Simulation summary

Within PBE+D3(BJ), HfTiSe4 (space group C2/m) (-2.25% biaxial strain in the (001) plane) is found to have a lattice parameter a of 13.15 Å, a unit-cell parameter b of 3.523 Å, a c-axis lattice parameter of 6.281 Å, a ρ_calc of 6.908 g/cc, a mean NN distance of 2.574 Å and a shortest Hf nearest-neighbour distance of 2.630 Å.

Within rev-vdW-DF2, SiC (space group P63/mmc) (external pressure of 2 GPa) is found to have a lattice parameter a of 3.089 Å, a c-axis lattice parameter of 6.654 Å, a ρ_calc of 2.422 g/cc, a mean NN distance of 1.783 Å, a shortest Si nearest-neighbour distance of 1.783 Å and a d_max from Si to its first coordination shell of 1.783 Å. Experimentally, SiC (4H, P63mc) at ambient pressure has a density of 3.2 g/cm³.

CaCNSb (space group R3m) (external pressure of 0.5 GPa) was studied in GGA-PBEsol, where its lattice parameter a equals 4.189 Å, its c-axis lattice parameter equals 17.48 Å, its ρ_calc equals 3.523 g/cc, its mean NN distance equals 1.734 Å, its shortest Ca nearest-neighbour distance equals 2.518 Å and its d_max from Ca to its first coordination shell equals 2.518 Å.

Within PBE+U, CaB2CrO6 (space group R-3) is found to have a lattice parameter a of 4.791 Å and a c-axis lattice parameter of 15.80 Å.

Within GGA-PBEsol, Ag6TeSe5 (space group P3m1) (+0.75% strain applied along the [0001] axis) is found to have a lattice parameter a of 4.286 Å, a c-axis lattice parameter of 18.82 Å, a ρ_calc of 6.487 g/cc, a mean NN distance of 2.538 Å, a shortest Ag nearest-neighbour distance of 2.550 Å and a d_max from Ag to its first coordination shell of 2.715 Å.

Within GGA-PBE, MoNb (space group Cmmm) (external pressure of 4 GPa) is found to have a lattice parameter a of 3.209 Å, a unit-cell parameter b of 4.564 Å, a c-axis lattice parameter of 4.503 Å, a ρ_calc of 9.510 g/cc, a mean NN distance of 2.765 Å and a shortest Nb nearest-neighbour distance of 2.765 Å.

Y2GeSiO7 (space group Cm) was studied in GGA-PBEsol (remark: doubtful), where its lattice parameter a equals 6.912 Å and its β (conventional cell) equals 101.9 degrees.

In4IrGd (space group P21/m) was studied in PBE+U, where its lattice parameter a equals 4.451 Å, its unit-cell parameter b equals 7.622 Å, its c-axis lattice parameter equals 8.637 Å and its β (conventional cell) equals 104.9 degrees.

BaSbCl (space group Cc) (+1% strain applied along the [010] axis) was studied in GGA-PBE, where its lattice parameter a equals 9.764 Å, its unit-cell parameter b equals 5.349 Å, its c-axis lattice parameter equals 9.996 Å, its ρ_calc equals 4.265 g/cc, its mean NN distance equals 2.983 Å and its shortest Ba nearest-neighbour distance equals 3.313 Å.

Within LDA, AlScYN3 (space group P3m1) (-1.2% strain applied along the [1-100] axis) is found to have a lattice parameter a of 3.132 Å, a c-axis lattice parameter of 7.666 Å, a ρ_calc of 5.132 g/cc, a mean NN distance of 2.168 Å, a shortest Y nearest-neighbour distance of 2.315 Å and a d_max from Y to its first coordination shell of 2.328 Å.

Nb2Ta2CN3 (space group C2/m) was studied in GGA-PBEsol, where its lattice parameter a equals 12.11 Å, its unit-cell parameter b equals 2.983 Å, its c-axis lattice parameter equals 5.163 Å, its ρ_calc equals 11.84 g/cc, its mean NN distance equals 2.192 Å and its β (conventional cell) equals 115.2 degrees.

ZnCdO2 (space group P3m1) (external pressure of 10 GPa) was studied in GGA-PBEsol, where its lattice parameter a equals 3.264 Å, its c-axis lattice parameter equals 16.74 Å, its ρ_calc equals 6.764 g/cc and its mean NN distance equals 1.998 Å.

Within GGA-PBE, Ca2K2AsSb (space group P4mm) is found to have a lattice parameter a of 5.235 Å, a c-axis lattice parameter of 8.067 Å, a ρ_calc of 2.667 g/cc and a mean NN distance of 3.177 Å.

C5Si3 (space group P3m1) (at 2 GPa) was studied in GGA-PBE, where its lattice parameter a equals 2.651 Å, its c-axis lattice parameter equals 12.01 Å, its ρ_calc equals 3.279 g/cc and its mean NN distance equals 1.740 Å.

CoIrNi2Si8 (space group R-3m) (+2% uniaxial strain along [0001]) was studied in GGA-PBEsol, where its lattice parameter a equals 3.816 Å, its c-axis lattice parameter equals 38.58 Å, its ρ_calc equals 6.074 g/cc, its mean NN distance equals 2.331 Å, its shortest Ni nearest-neighbour distance equals 2.336 Å and its d_max from Ni to its first coordination shell equals 2.377 Å.

In2ZnAg2S5 (space group P3m1) ((0001) in-plane biaxial strain of +1.5%) was studied in PBE+D3(BJ), where its lattice parameter a equals 4.021 Å, its c-axis lattice parameter equals 35.28 Å, its ρ_calc equals 4.512 g/cc, its mean NN distance equals 2.427 Å, its shortest Ag nearest-neighbour distance equals 2.382 Å and its d_max from Ag to its first coordination shell equals 2.633 Å.

Within GGA-PBE, SnWO4 (space group P4/mmm) ((110) in-plane biaxial strain of +2.4%) is found to have a lattice parameter a of 3.591 Å, a c-axis lattice parameter of 5.247 Å, a ρ_calc of 9.002 g/cc, a mean NN distance of 2.180 Å, a shortest O nearest-neighbour distance of 2.158 Å and a d_max from O to its first coordination shell of 2.853 Å.

NbWTi2O8 (space group Pm) was studied in GGA-PBEsol, where its lattice parameter a equals 4.757 Å, its unit-cell parameter b equals 2.891 Å, its c-axis lattice parameter equals 9.500 Å, its ρ_calc equals 6.361 g/cc, its mean NN distance equals 1.953 Å and its β (conventional cell) equals 90.26 degrees.

Within GGA-PBEsol, a sheet of Zr3S4Se2 is found to have a lattice parameter a of 3.664 Å, a unit-cell parameter b of 19.01 Å, a mean NN distance of 2.565 Å and an out-of-plane distance between the outermost atoms of 3.281 Å.

Within r²SCAN, Hf3Si3N8 (space group R3) is found to have a lattice parameter a of 9.183 Å, a c-axis lattice parameter of 6.671 Å, a ρ_calc of 7.482 g/cc and a mean NN distance of 1.795 Å.

A 2D sheet of TaSe2 was studied in GGA-PBEsol, where its lattice parameter a equals 3.421 Å, its mean NN distance equals 2.587 Å, its out-of-plane distance between the outermost atoms equals 3.341 Å, its shortest Se nearest-neighbour distance equals 2.587 Å and its d_max from Se to its first coordination shell equals 2.587 Å.

Within r²SCAN, NbTaZr2Si4 (space group P2/m) is found to have a lattice parameter a of 6.443 Å, a unit-cell parameter b of 3.710 Å, a c-axis lattice parameter of 6.459 Å, a ρ_calc of 6.481 g/cc, a mean NN distance of 2.606 Å and a β (conventional cell) of 109.3 degrees.

A 2D sheet of GaSe was studied in r²SCAN, where its lattice parameter a equals 3.767 Å, its mean NN distance equals 2.452 Å and its out-of-plane distance between the outermost atoms equals 4.755 Å.

Within GGA-PBEsol, TiZr2Hf2N5 (space group Immm) is found to have a lattice parameter a of 3.161 Å, a unit-cell parameter b of 4.476 Å, a c-axis lattice parameter of 15.81 Å, a ρ_calc of 9.757 g/cc, a mean NN distance of 2.218 Å and a shortest Ti nearest-neighbour distance of 2.204 Å.